Calculated properties

r2SCAN meta-GGA run on β-iron monoboride(211) surface finished: E_surf = 2.4 J/m^2